Simulation summary

amorphous Ga-Zn-O with Ga:Zn = 1:5, Ga atom (neighbours O at 1.85, 1.86 and 1.87 Å; nearest metal Zn at 3.05 Å; 1.67 Å from the defect) with the most spin in its sphere at an O vacancy (charge +1; the missing O was bonded to 1 Ga and 2 Zn; nearest metals Ga at 1.7 Å, Zn at 1.9 Å, Zn at 2.0 Å, Ga at 3.1 Å and Zn at 3.2 Å) | HSE06 on r2SCAN geometries (remark: not checked against measurements; a learned potential made the glass; this method's Ga and In couplings were 30 to 70% too small in two measured radicals; the isotropic part lacks core polarization; this form is never the stable one in HSE06) | ⁶⁹Ga isotropic hyperfine coupling constant 1418 MHz | smallest-magnitude principal component of the ⁶⁹Ga HFC tensor 1353 MHz | gallium-69 principal hyperfine parameter A of intermediate magnitude 1354 MHz | ⁶⁹Ga hyperfine principal value (largest in magnitude) 1547 MHz